Mo<sub>5</sub>N<sub>8</sub>Ti<sub>3</sub> (Pmm2, no. 25) by PET-MAD-S 1.6 (machine-learned potential) => heat of formation -1.04 eV per atom